Calculated properties

Formula	Space group	Case	Functional	Remark	Result
a-SiO2 (4.1 OH/nm²)	-	reaction O-H* + Ru(EtCp)2 → O-Ru(EtCp)* + EtCpH (Ru(EtCp)2 = bis(ethylcyclopentadienyl)ruthenium) at a full inhibitor layer of butyltrihydroxysilane (bound by Si(nBu)(OH)3 + H* → SiC4H11O2* + H2O; 2.8 per nm²), less one molecule per cell,, 1.45 nm² supercell	ωB97M-V//r2SCAN+rVV10	not checked against measurements; one patch of a glass that a learned potential made; the slab has a lower form	ΔE_rxn (separated reactants → adsorbed products) 0.39 eV
InAgLi2	#216	orientation-averaged, single crystal, diffuse surface scattering (p = 0)	RPBE + a Boltzmann size-effect model	not checked against measurements; its bulk resistivity comes from a calculation that missed its lab check	295 K resistivity of a 5 nm-thick film 19.3 μΩ·cm; 295 K resistivity of a 10 nm-thick film 14.6 μΩ·cm; 295 K resistivity of a 20 nm-thick film 12.1 μΩ·cm; 295 K resistivity of a 50 nm-thick film 10.6 μΩ·cm